First-principles data

| crystal | symmetry | system | method | result |
|---|---|---|---|---|
| TlCuO2 | P4/mmm, no. 123 | pressure: 12 GPa | RPBE | density of states within about 0.2 eV of the Fermi energy 0.320 states/eV per atom; average Fermi velocity 5.518 10⁵ m/s |
| Mo2NbCN2 | P-6m2, no. 187 | (11-20)-plane biaxial strain: +1%, cell clamped out of plane | DFT (LDA) | density of states within about 0.2 eV of the Fermi energy 0.298 states/eV per atom |
| AlIr4Ti | F-43m, no. 216 | - | r2SCAN+rVV10 | density of states within about 0.2 eV of the Fermi energy 0.773 states/eV per atom |
| AgCuNi2 | F-43m, no. 216 | in the Ni2CuSn lattice | DFT-PBEsol | density of states within about 0.2 eV of the Fermi energy 1.364 states/eV per atom; average Fermi velocity 1.648 10⁵ m/s; electron spin polarization in an energy window around EF -51.04 %; largest single-site spin moment (m_max) 0.275 Bohr magnetons |
| PdPt3Ge2Si2 | Pm, no. 6 | (001) plane strained biaxially by +2% | DFT-PBEsol | density of states within about 0.2 eV of the Fermi energy 0.239 states/eV per atom; elastic strain energy 7.950 meV per atom; ⟨σ∥⟩ (tension positive) 4.330 GPa |
| GeScInSe4 | I-4m2, no. 119 | (001) plane strained biaxially by +3% | DFT-PBEsol | density of states within about 0.2 eV of the Fermi energy 0.216 states/eV per atom; elastic strain energy 17.50 meV per atom; ⟨σ∥⟩ (tension positive) 3.768 GPa |
| WHf | Pm-3m, no. 221 | (110) plane strained biaxially by +1.6% | LDA (VWN) | density of states within about 0.2 eV of the Fermi energy 1.571 states/eV per atom; average Fermi velocity 4.983 10⁵ m/s |
| Hf4Si3Ge | P2/m | - | DFT-r2SCAN | density of states within about 0.2 eV of the Fermi energy 0.406 states/eV per atom |
| CoKNaF4 | I4mm, no. 107 | - | DFT-PBEsol | density of states within about 0.2 eV of the Fermi energy 0.683 states/eV per atom; electron spin polarization in an energy window around EF -99.87 %; largest single-site spin moment (m_max) 2.614 Bohr magnetons |
| HfIn2CdO6 | P-6m2, no. 187 | - | DFT-r2SCAN | density of states within about 0.2 eV of the Fermi energy 0.104 states/eV per atom |
| SnSiGe2 | P6_3mc, no. 186 | (0001)-plane biaxial strain: +1.6%, cell clamped out of plane | DFT-PBEsol | density of states within about 0.2 eV of the Fermi energy 0.042 states/eV per atom; elastic strain energy 5.846 meV per atom; ⟨σ∥⟩ (tension positive) 2.381 GPa |
| HfTa4C5 (tetratantalum hafnium pentacarbide) | C2/m, no. 12 | - | DFT-PBEsol | density of states within about 0.2 eV of the Fermi energy 0.269 states/eV per atom |
| NbW | Pm-3m | - | DFT-PBEsol | density of states within about 0.2 eV of the Fermi energy 0.567 states/eV per atom; average Fermi velocity 8.415 10⁵ m/s |
| Sn2CSi | R3m | - | TPSS | density of states within about 0.2 eV of the Fermi energy 0.204 states/eV per atom; average Fermi velocity 3.941 10⁵ m/s |
| TlMg2Li | Fm-3m, no. 225 | - | DFT-PBE | density of states within about 0.2 eV of the Fermi energy 0.322 states/eV per atom; average Fermi velocity 7.633 10⁵ m/s |
| ReTe2 | R3m | - | DFT (LDA) | density of states within about 0.2 eV of the Fermi energy 0.835 states/eV per atom; average Fermi velocity 2.457 10⁵ m/s |
| Ni2SrAs2 | I4/mmm, no. 139 | - | DFT-PBEsol | density of states within about 0.2 eV of the Fermi energy 0.618 states/eV per atom |
| AuLi2Ge | F-43m, no. 216 | -0.8% uniaxial deformation along [001] | DFT-PBEsol | density of states within about 0.2 eV of the Fermi energy 0.256 states/eV per atom; average Fermi velocity 9.730 10⁵ m/s; elastic strain energy 0.123 meV per atom; uniaxial stress σ (positive in tension) -0.301 GPa |
| VWS3Se | P3m1, no. 156 | - | PBE+D3(BJ) | density of states within about 0.2 eV of the Fermi energy 0.248 states/eV per atom; electron spin polarization in an energy window around EF -29.62 %; largest single-site spin moment (m_max) 0.654 Bohr magnetons |
| Ge2Ga2Se5 | P-3m1, no. 164 | - | r2SCAN+rVV10 | density of states within about 0.2 eV of the Fermi energy 0.146 states/eV per atom |
| YCI | - | sheet, +2.25% uniaxial strain along a shortest lattice vector | DFT (LDA) | density of states within about 0.2 eV of the Fermi energy 0.258 states/eV per atom |
| ZnCuNaO2 | I4mm, no. 107 | pressure: 7.5 GPa | PBE+D3(BJ) | density of states within about 0.2 eV of the Fermi energy 0.149 states/eV per atom |
| TiW2Ta2 | Cm | -3.6% uniaxial strain along [001] | DFT-PBE | density of states within about 0.2 eV of the Fermi energy 1.114 states/eV per atom; elastic strain energy 15.94 meV per atom; uniaxial stress σ (positive in tension) -8.549 GPa |
| Ru2MoNb | P4/mmm, no. 123 | (100)-plane biaxial strain: +1.5%, cell clamped out of plane | DFT-PBEsol | density of states within about 0.2 eV of the Fermi energy 1.133 states/eV per atom; elastic strain energy 12.19 meV per atom; ⟨σ∥⟩ (tension positive) 8.818 GPa |